At the mBEEF level, tetragonal Hf4CB3 [#123] shows an energy of formation of -0.55 eV/atom.
According to rVV10, hexagonal YFI2 [#194] ((11-20)-plane biaxial strain: -3%) (remark: without LO-TO splitting) has a top optical phonon of 310 cm-1.